Calculations on NiTi<sub>2</sub>HfSi<sub>4</sub> (Pm, monoclinic) (-0.75% biaxial strain in the (100) plane) with GGA-PBEsol yield an atomic volume of 14.6 Å3/atom.
Calculations on ZnMnTe<sub>2</sub> (Cm, monoclinic) with mBJ yield a maximum atom-resolved spin moment of 4.223 μB.
Calculations on GeSi<sub>2</sub>N<sub>4</sub> (P2<sub>1</sub>/m, monoclinic) (+1% uniaxial strain along [001], other dimensions held) with HSE06@PBE yield a calculated direct gap E<sub>g</sub>,dir of 4.993 eV.
With HSE06 hybrid DFT, we obtain for a free-standing 2D crystal of HgGeI<sub>4</sub> an E<sub>vac</sub> − E<sub>CBM</sub> of 4.60 eV.
Calculations on CsI (Pm-3m, cubic) (on the lattice of TlI) with r2SCAN meta-GGA yield an effective mass of electrons of 0.42 m_0. Experiment gives unstrained CsI (CsCl type, Pm-3m) an electron mass of 0.42 m_e (band mass, not polaron mass).
Calculations on ZnMnOTe (P3m1, trigonal) with GGA-PBE yield an average DOS within approximately ±0.2 eV of the Fermi level of 0.074 states/eV per atom, an electron spin polarization in an energy window around E<sub>F</sub> of 53.88 % and a maximum atom-resolved spin moment of 4.434 μB.
Calculations on a free-standing 2D crystal of NbS<sub>2</sub>Br<sub>2</sub> with GGA-PBEsol yield an E<sub>vac</sub> − E<sub>VBM</sub> of 5.55 eV.
With PBE+D3(BJ), we obtain for TiSSe (P-3m1) an elastic modulus C<sub>33</sub> of 60.43 GPa, an elastic modulus C<sub>44</sub> of 21.72 GPa and a Poisson's ratio (Hill) of 0.201.